Computed values

an O vacancy near the interface of orthorhombic Hf0.5Zr0.5O2(100) on amorphous SiO2, 1.8 Å into the orthorhombic Hf0.5Zr0.5O2 from interface 1, at a site bonded to 2 Hf + 1 Zr | HSE06 (remark: one site in one model; this method missed its lab check) | one third of the trace of the 91Zr hyperfine tensor A, atom with the most spin, charge state -1: 48.6 MHz